First-principles data

Crystal; Space group; Method; Result
pyrite-type rhodium ditelluride; -; r2SCAN meta-GGA; "states at the Fermi level per eV per atom of its element (Rh 4d) 0.84; states at the Fermi level per eV per atom of its element (Te 5s) 0.075; states at the Fermi level per eV per atom of its element (Te 5p) 0.45"
Hf2Fe2Co5; Fmmm; r2SCAN meta-GGA; "site moments (Hf) -0.33 μB; site moments (Fe) 2.59 μB"
GaSn; #63; r2SCAN meta-GGA; "interband ε2 (0.5 eV) 116; interband ε2 (0.75 eV) 105; interband ε2 (1 eV) 68; interband ε2 (1.25 eV) 50; interband ε2 (1.5 eV) 36; interband ε2 (2 eV) 26"
Rb₂Cr₂UTe₆; #12; r2SCAN+rVV10; "electron mass (along a) 0.70 m_e; electron mass (along b) 0.95 m_e; electron mass (normal to the ab plane) 14 m_e"
Mg₂Cu₃In₃; #193; r2SCAN meta-GGA; "colour CIELAB (L*) 91; colour CIELAB (a*) -2; colour CIELAB (b*) -2; colour CIELAB (C*) 3"
C₃₀H₄₈O; #1; r2SCAN+rVV10; "electron mass (at 2° from a) 4.6 m_e; electron mass (at 4° from the normal to the ac plane) 19 m_e"
Sr₃Pd₇Al₂; #166; r2SCAN meta-GGA; "permittivity at 633 nm (ε1) -5.4; permittivity at 633 nm (ε2) 17"
Rh₃Sb₂As₂; #14; r2SCAN meta-GGA; volume 19.2 Å³ per atom
KTaBr3Cl3; R3m; r2SCAN+rVV10; "field gradient Vzz (K) -0.44 ×10²¹ V/m²; field gradient's asymmetry (K) 0.00; quadrupole coupling size (K) 0.639 MHz; highest NQR line (K) 0.320 MHz; field gradient Vzz (Ta) 0.37 ×10²¹ V/m²; field gradient's asymmetry (Ta) 0.00"
Ba₂SrAu₆; #191; r2SCAN meta-GGA; "unscreened plasma energy of free electrons 4.30 eV; least unscreened plasma energy over polarisations 3.30 eV; lowest plasmon 7.40 eV; plasmonic quality −ε1/ε2 at 633 nm 0.02; sunlight absorbed by an opaque piece 51 %; daylight through a 10 nm film 38 %"
NiRu₄Ga₅; #123; r2SCAN meta-GGA; "wavelength (dip in reflectance) 620 nm; reflectance (dip in reflectance) 35 %"
Cs₂NaVF₆; #12; r2SCAN+U; "electron density of states mass 18 m_e; effective density of conduction states at 300 K 1.9e+21 per cm³; distance to the next conduction band of its spin 0.07 eV; distance to the conduction bottom of the other spin 1.25 eV; hole density of states mass 21 m_e; effective density of valence states at 300 K 2.4e+21 per cm³"
PdGaCrO6; P42nm; r2SCAN meta-GGA; formation energy -1.40 eV per atom
KTlPu2Br8; P2/m; r2SCAN+U; sizes of spin moments (with spin-orbit coupling, Pu) 4.62 μB
Y3Se; R-3m; r2SCAN+rVV10; "field gradient Vzz (Se) 3.33 ×10²¹ V/m²; field gradient's asymmetry (Se) 0.00"
La₄Sb₂N₂S; #12; r2SCAN+rVV10; elastic constant (C46) -3.2 GPa